DFT results

| compound | theory | remark | thermochemical threshold energy at 0 K [eV] |
|---|---|---|---|
| dissociative electron ionisation of an isolated MoOCl(NH2) molecule into MoOCl⁺, neutral NH2 and 2 outgoing electrons | r2SCAN-D4//ωB97X-D3(BJ) | not checked against measurements; a ground state's spin is unsure | 11.99 |
| gas-phase dissociative electron attachment e⁻ + SbH2(NMe2) → SbH(NMe2) + H⁻ | r2SCAN-D4//ωB97X-D3(BJ) | not checked against measurements | 1.86 |
| gas-phase dissociative ionization e⁻ + MoEtCl → MoEt⁺ (rearranged) + Cl + 2 e⁻ | ωB97M-V//ωB97X-D3(BJ) | not checked against measurements | 10.99 |
| gas-phase EI fragmentation IrO3 + e⁻ → [IrO2]⁺ + O + 2e⁻ | PBE0-D3(BJ)//ωB97X-D3(BJ) | not checked against measurements; the double hybrid and the other functionals disagree | 14.96 |
| gas-phase dissociative electron attachment e⁻ + GeHMe → GeH + CH3⁻ | CCSD(T)//ωB97X-D3(BJ) | not checked against measurements | 2.63 |
| reaction TeCl3(g) + e⁻ → TeCl2(g) + Cl⁻(g) | B2GP-PLYP-D3(BJ)//ωB97X-D3(BJ) | not checked against measurements | -1.94 |
| AlCl3⁺ formation from an isolated Al2Cl6 molecule (e⁻ + Al2Cl6 → AlCl3 + AlCl3⁺ + 2e⁻) | ωB97M-V//ωB97X-D3(BJ) | not checked against measurements | 12.73 |
| ionizing collision of an electron with a free PO2H molecule producing PO2 + H⁺ + 2e | B2GP-PLYP-D3(BJ)//ωB97X-D3(BJ) | not checked against measurements | 16.92 |